DFT results

crystal & symmetry & system & functional & conduction band minimum below the vacuum level [eV] \\
\hline
monoclinic NaLaNiWO$_{6}$ & P2$_{1}$/m, #11 & (100) slab, terminated by 2 O, with O and LaNiW beneath, from the bulk band edges & HSE06 hybrid DFT & 2.81 \\
monoclinic Ba$_{2}$Pd(PO$_{4}$)$_{2}$ & C2/m, #12 & (20$\bar{1}$) slab, Ba-terminated, with O beneath, from the bulk band edges & r2SCAN meta-GGA & 2.33 \\
cubic Cd$_{3}$BeSe$_{4}$ & P$\bar{4}$3m, #215 & (110) slab, Se-terminated, with 2 Cd beneath, from the bulk band edges & r²SCAN+rVV10 & 4.38 \\
tetragonal Cs$_{3}$NiF$_{7}$ & P4/mbm, #127 & (210) slab, Cs-terminated, with CsF (out of CsNiF), F and 2 F beneath, from the bulk band edges & HSE06 hybrid DFT & 4.15 \\
tetragonal Sr$_{4}$CaTe$_{5}$ & I4/mmm, #139 & (112) slab, terminated by a half-occupied layer of CaTe, with SrTe beneath, from the bulk band edges & r²SCAN+rVV10 & 2.67 \\
monoclinic yttrium carbodiimide & C2/m, #12 & (110) slab, CN$_{2}$-terminated, with Y beneath, from the bulk band edges & HSE06 hybrid DFT & 2.86 \\
GeAs4Se7 & P-3m1 & (10-14) surface, ending in Se over Se and GeAs4Se3, from the bulk band edges & HSE06 hybrid DFT & 4.21 \\
cubic scandium fluoride & - & (110) slab, terminated by a half-occupied layer of F, with ScF beneath, from the bulk band edges & HSE06 hybrid DFT & 4.25 \\
3R-tungsten disulfide & - & (0001) slab, S-terminated, with W beneath, from the bulk band edges & HSE06 hybrid DFT & 3.79 \\
monoclinic Zn$_{2}$Ti$_{3}$O$_{8}$ & C2/m, #12 & (100) slab, Zn-terminated, with 4 O beneath, from the bulk band edges & r2SCAN meta-GGA & 4.17 \\
tetragonal thallium gallium telluride & I4/mcm, #140 & (101) slab, Te-terminated, with TlGa beneath, from the bulk band edges & HSE06 hybrid DFT & 4.03 \\
rhombohedral yttrium scandate & R$\bar{3}$, #148 & (0001) slab, Sc-terminated, with 3 O beneath, from the bulk band edges & HSE06 hybrid DFT & -1.34 \\